Within DFT (LDA), L10 CuNi (P4/mmm, tetragonal) is found to have a mean Fermi velocity ⟨vF⟩ of 3.082 10⁵ m/s.

CoO2Pt (R-3m, rhombohedral) was studied in DFT-PBE, where its mean Fermi velocity ⟨vF⟩ equals 5.372 10⁵ m/s, its orientationally averaged unscreened plasma frequency equals 4.291 eV, its in-plane Drude plasma frequency equals 5.252 eV, its mean ρ0 × λ over crystal directions equals 22.34 10⁻¹⁶ Ω m² and its ρλ figure of merit for basal-plane transport equals 14.92 10⁻¹⁶ Ω m².